Compound; Space group; Case; Theory; Remark; A_iso(¹¹⁵In) [MHz]; ¹¹⁵In anisotropic HF coupling A_aniso (A∥ = A_iso + 2A_aniso) [MHz]
bixbyite In2O3; Ia-3; Si on In's site next to Zn on In's site, charge +1, spin 1/2, on the In site with 6 O at a mean 2.19 Å and the In site with 6 O at a mean 2.19 Å, about C1 symmetry, nucleus: In with 6 O at 2.12 to 2.33 Å, 2.12 Å from the atom with the most spin; PBEsol on HSE06 geometries; "a lower, rearranged state exists; the isotropic part lacks core polarization"; -104; -2.45